DFT results

| formula | symmetry | system | method | remark | strain normal to the (001) plane [%] |
|---|---|---|---|---|---|
| Pt<sub>6</sub>AgAu | P4/mmm, tetragonal | +3% biaxial strain in the (001) plane | r²SCAN | - | -4.189 |
| NpSi<sub>3</sub> | P4/mmm, tetragonal | +1.6% biaxial strain in the (001) plane | PBEsol | - | -0.729 |
| ditantalum boride | I4/mcm, tetragonal | +3% biaxial strain in the (001) plane | r²SCAN | - | -1.897 |
| Hf<sub>3</sub>FeIr<sub>2</sub> | P4/mmm, tetragonal | +1.2% biaxial strain in the (001) plane | r²SCAN | - | -1.256 |
| BaSnZrTiO6 | P4mm | -2.25% biaxial strain in the (001) plane | r²SCAN | - | 4.408 |
| Pb<sub>2</sub>SeS | P4/mmm, tetragonal | +0.75% biaxial strain in the (001) plane | r²SCAN | - | -0.181 |
| VFeNi<sub>2</sub> | P4/mmm, tetragonal | +1% biaxial strain in the (001) plane | PBEsol | doubtful | -0.923 |
| LuNiGa<sub>5</sub> | P4/mmm, tetragonal | +3% biaxial strain in the (001) plane | r²SCAN | - | -1.810 |
| FeNi<sub>4</sub>Zn<sub>3</sub> | P4/mmm, tetragonal | -1% biaxial strain in the (001) plane | PBEsol | - | 1.445 |
| Zn2VSe4 | I-4 | +1.2% biaxial strain in the (001) plane | r²SCAN | - | -1.291 |
| Ti<sub>4</sub>TaAl<sub>5</sub> | P4/mmm, tetragonal | -0.8% biaxial strain in the (001) plane | r²SCAN | - | 0.766 |
| V<sub>2</sub>CoNiSi<sub>2</sub> | P-4m2, tetragonal | -1% biaxial strain in the (001) plane | PBEsol | - | 0.920 |
| Hf<sub>2</sub>Ti<sub>2</sub>IrCu | P4/mmm, tetragonal | -1.2% biaxial strain in the (001) plane | r²SCAN | - | 1.423 |
| Mg<sub>2</sub>CdHgTe<sub>4</sub> | I-4, tetragonal | +1.5% biaxial strain in the (001) plane | HSE06 | - | -1.968 |
| Mg<sub>2</sub>CdZnTe<sub>4</sub> | I-42m, tetragonal | -2% biaxial strain in the (001) plane | HSE06 | - | 2.477 |
| FeGaO<sub>4</sub> | I4<sub>1</sub>md, tetragonal | +0.8% biaxial strain in the (001) plane | r²SCAN | - | -0.474 |